HSE06 hybrid DFT run on bixbyite indium oxide, Ir_In center, charge +2, spin 1, on the In site with 6 O at a mean 2.18 Å, about Ci symmetry, nucleus: In with 6 O at 2.10 to 2.37 Å, 3.37 Å from the atom with the most spin, mean of 2 alike (remark: the isotropic part lacks core polarization) finished: ¹¹⁵In isotropic hyperfine constant = 38.4 MHz, ¹¹⁵In dipolar hyperfine coupling T (A∥ = A_iso + 2T) = 4.03 MHz
HSE06 hybrid DFT run on IGZO (InGaZnO4) (No. 10), Ir_Ga center, Ga and Zn ordered in rows, charge 0, spin 1, about Cs symmetry, nucleus: In with 6 O at 2.15 to 2.23 Å, 3.65 Å from the atom with the most spin, mean of 2 alike (remark: the isotropic part lacks core polarization) finished: ¹¹⁵In isotropic hyperfine constant = 2.67 MHz, ¹¹⁵In dipolar hyperfine coupling T (A∥ = A_iso + 2T) = 0.48 MHz